Simulation summary

•Si≡C_3 centre near the polar-face 4H-SiC/SiO$_2$ interface, 0.8 Å into the 4H-SiC from interface 1, the Si face, (0001), of 4H-SiC against SiO2, total charge 0, reaction: Si-H + NH3 → Si-NH2 + H2 | r2SCAN+rVV10 (remark: one path at one site in one model; the bonds that change differ from those named; not checked against measurements) | reaction energy (negative = exothermic) 0.10 eV
a Si dangling bond (backed by two Si and one O) near the interface of HfO2 on Si(001), 0.4 Å into the Si from interface 1, the upper (001) face of Si against HfO2, total charge 0, reaction: Si• + HF → Si-F + H | HSE06 hybrid DFT (remark: one path at one site in one model; the released atom ends up bonded, not free; an end point may not be fully relaxed; the path dips below its start; the reactants have a lower arrangement; not checked against measurements) | reaction energy (negative = exothermic) -1.00 eV
Si dangling bond back-bonded to three Si atoms near the Al$_2$O$_3$/Si(001) interface, 0.5 Å into the Si from interface 2, the lower (001) face of Si against Al2O3, total charge 0, reaction: Si• + HF → Si-F + H | RPBE (remark: one path at one site in one model; the released atom ends up bonded, not free; an end point may not be fully relaxed; the path dips below its end; the products have a lower arrangement; not checked against measurements) | reaction energy (negative = exothermic) -0.30 eV
unsaturated Si bond (backing atoms Ge, Ge, O) in the vicinity of the boundary between HfO$_2$/SiO$_2$ and Si$_{0.75}$Ge$_{0.25}$(001) constrained to the Si in-plane lattice parameter, 0.4 Å into the Si0.75Ge0.25 from interface 4, the lower (001) face of Si0.75Ge0.25 against SiO2, total charge 0, reaction: among the atoms of Si-Cl + H2O, a step that breaks Si-Cl and forms Si-O, Hf-Cl and Cl-H | HISS (remark: one path at one site in one model; the reactants have a lower arrangement; not checked against measurements) | reaction energy (negative = exothermic) -1.09 eV
regular Ga-O bond near the a-HfO$_2$/a-InGaZnO$_4$ interface, 1.4 Å into the amorphous InGaZnO4 from interface 2, total charge 0, reaction: among the atoms of Ga-O + H2, a step that breaks Ga-O and H-H and forms Ga-O, In-H, Zn-O and O-H | RPBE (remark: one path at one site in one model; not checked against measurements) | reaction energy (negative = exothermic) -0.12 eV
near-interfacial N-centered dangling bond (back-bond atoms: 2 Si) in a nitrided-SiO$_2$-on-Si(110) structure, 0.3 Å into the amorphous SiO2 from interface 2, total charge +1, reaction: among the atoms of N-H + H on an anion, a step that breaks Si-Si, Si-H, Si-H and N-H and forms Si-N, Si-Si and H-H | r2SCAN meta-GGA (remark: one path at one site in one model; not checked against measurements) | reaction energy (negative = exothermic) 0.18 eV
AsGaIn≡As• defect near the interface of Al$_2$O$_3$ on As-ended In$_{0.5}$Ga$_{0.5}$As(001), 1.4 Å into the In0.5Ga0.5As from interface 2, the lower As-terminated (001) face of In0.5Ga0.5As against Al2O3, total charge 0, reaction: among the atoms of As• + HF, a step that breaks As-H and forms As-H | HSE06 hybrid DFT (remark: one path at one site in one model; the dangling bond's spin starts on another atom; the products have a lower arrangement; not checked against measurements) | reaction energy (negative = exothermic) -0.03 eV
an S vacancy near the interface of h-BN on monolayer MoS2, 1.5 Å into the monolayer MoS2 from interface 1, total charge 0, reaction: the S vacancy + H2 → 2 H on its cations | HSE06+D3(BJ) (remark: one path at one site in one model; may include a change elsewhere in the stack; not checked against measurements) | reaction energy (negative = exothermic) -0.87 eV
an O vacancy near the interface of Si4O5N2 on Si(001), 1.9 Å into the amorphous Si4O5N2 from interface 1, total charge 0, reaction: among the atoms of Si-Si + H2O, a step that breaks Si-Si and O-H and forms Si-H and Si-H | HSE06 hybrid DFT (remark: one path at one site in one model; not checked against measurements) | reaction energy (negative = exothermic) 0.29 eV
Si dangling bond back-bonded to three Si atoms near the HfSiO$_4$/Si(001) interface, 0.6 Å into the Si from interface 1, the upper (001) face of Si against HfSiO4, total charge 0, reaction: Si• + HF → Si-F + H | r2SCAN meta-GGA (remark: one path at one site in one model; the released atom ends up bonded, not free; not checked against measurements) | reaction energy (negative = exothermic) 0.75 eV
a regular In-O bond near the interface of amorphous SiO2 on amorphous InGaZnO4 (model 2), 0.4 Å into the amorphous SiO2 from interface 1, total charge 0, reaction: among the atoms of In-O + HCl, a step that breaks In-O, In-O and In-O and forms In-O, In-O, In-Cl and Zn-O | r2SCAN+rVV10 (remark: one path at one site in one model; an end point may not be fully relaxed; may include a change elsewhere in the stack; not checked against measurements) | reaction energy (negative = exothermic) 0.05 eV